Computed values

Within DFT-HSE06, triclinic C12H15F3N4O2Sn in P-1, no. 2 is found to have a calculated Eg^dir of 5.29 eV, a calculated band gap with SOC of 5.29 eV and a calculated minimum direct band gap with spin-orbit coupling of 5.29 eV. NiV2S4 in Fd-3m was studied in DFT-HSE06, where its calculated Eg^dir equals 0.74 eV. rhombohedral Zn2FeAl3O8 in R-3m, no. 166 was studied in DFT-HSE06, where its calculated Eg^dir equals 3.78 eV. Within DFT-r2SCAN, rhombohedral NaTbSeS in R3m, no. 160 (remark: 4f levels left out) is found to have a calculated Eg^dir of 3.15 eV. Within DFT-HSE06, rhombohedral TlAgGa2Cl8 in R-3, no. 148 is found to have a calculated Eg^dir of 4.94 eV, a calculated band gap with SOC of 4.71 eV and a calculated minimum direct band gap with spin-orbit coupling of 4.79 eV. Within DFT-HSE06, trigonal K3ScPu2O9 in P-3m1, no. 164 is found to have a calculated Eg^dir of 2.40 eV. triclinic C6H16B10 in P-1, no. 2 was studied in DFT-HSE06, where its calculated Eg^dir equals 5.39 eV and its calculated band gap with SOC equals 5.37 eV. Within DFT-HSE06, monoclinic C5H6OS2 in P2_1/c, no. 14 is found to have a calculated Eg^dir of 4.27 eV and a calculated band gap with SOC of 4.19 eV.